Simulation summary

With r2SCAN+rVV10, we obtain for the ligand transfer F* + SiCl3(CH3) → Cl* + SiFCl2(CH3), which hands Cl to a top Al atom (originally bonded to 3 O and 3 F) on fluorinated α-Al₂O₃ (0001) surface with an F coverage of 15.3 nm⁻² (1.37 nm² cell) (remark: a surface atom is also pulled from its site; the product has a lower form) a length of the newly formed Cl-Al bond in the product of 2.05 Å.